DFT results

MgTa2Se2S2 (space group Pnnm)
functional: PET-MAD-S 1.6+D3(BJ) (machine-learned potential)
polycrystalline transverse sound velocity: 2.626 km/s
elastic Debye temperature θ$_D$: 323.8 K

In$_2$ZrF$_6$ (space group C2/m)
functional: DFT-PBEsol
remark: doubtful: it relaxed to a cell whose proportions differ from the given one's by over 8%
polycrystalline transverse sound velocity: 1.323 km/s
elastic Debye temperature θ$_D$: 164.4 K

Zr$_3$ScFeCo$_3$ (space group C2/c)
functional: MACE-MPA-0 (machine-learned potential)
polycrystalline transverse sound velocity: 2.581 km/s
elastic Debye temperature θ$_D$: 342.3 K

Fe$_6$Co (space group I4/mmm)
functional: DFT-PBEsol
polycrystalline transverse sound velocity: 3.426 km/s
elastic Debye temperature θ$_D$: 513.0 K

NiRhAl$_4$ (space group P4/mmm)
functional: DFT-PBEsol
polycrystalline transverse sound velocity: 3.114 km/s
elastic Debye temperature θ$_D$: 415.7 K

ordered Ta$_{2.5}$Nb$_{0.5}$Si$_2$ (space group P4/m)
functional: DFT-r2SCAN
polycrystalline transverse sound velocity: 3.252 km/s
elastic Debye temperature θ$_D$: 429.9 K

Mo$_4$CrW$_3$Mn$_4$Al$_4$ (space group P$\bar{4}$3m)
functional: SevenNet-0 (machine-learned potential)
remark: not the ground state
polycrystalline transverse sound velocity: 2.161 km/s
elastic Debye temperature θ$_D$: 299.7 K

ordered Ti$_2$GaSn$_{1.5}$Ge$_{1.5}$ (space group Cm)
functional: MACE-MPA-0 (machine-learned potential)
polycrystalline transverse sound velocity: 3.062 km/s
elastic Debye temperature θ$_D$: 387.9 K

Mo$_2$Pd$_{10}$CuAg$_3$ (space group Amm2)
functional: MACE-MPA-0 (machine-learned potential)
polycrystalline transverse sound velocity: 2.388 km/s
elastic Debye temperature θ$_D$: 318.9 K

CdHgZn8S2Te8 (space group Cm)
functional: Stillinger-Weber (force field)
polycrystalline transverse sound velocity: 1.958 km/s
elastic Debye temperature θ$_D$: 216.9 K

TiNbRh$_6$In$_4$ (space group I4/mmm)
functional: MACE-MPA-0 (machine-learned potential)
remark: doubtful: it relaxed to a cell whose proportions differ from the given one's by over 8%
polycrystalline transverse sound velocity: 1.689 km/s
elastic Debye temperature θ$_D$: 223.2 K

MoRu$_2$Ni (space group Imm2)
functional: DFT-PBEsol
polycrystalline transverse sound velocity: 3.355 km/s
elastic Debye temperature θ$_D$: 473.6 K

Zr$_3$Te$_2$Se (space group Cmcm)
functional: DFT-r2SCAN
polycrystalline transverse sound velocity: 2.853 km/s
elastic Debye temperature θ$_D$: 332.3 K

Fe5Ge (space group P-3m1)
functional: DFT-PBEsol
polycrystalline transverse sound velocity: 2.971 km/s
elastic Debye temperature θ$_D$: 444.5 K

YSc$_2$GaO (space group Cmcm)
functional: MACE-MPA-0 (machine-learned potential)
polycrystalline transverse sound velocity: 3.367 km/s
elastic Debye temperature θ$_D$: 422.8 K

HfTaFe$_2$Ga$_{10}$ (space group I4/mmm)
functional: PET-OMat-S (machine-learned potential)
polycrystalline transverse sound velocity: 2.520 km/s
elastic Debye temperature θ$_D$: 332.4 K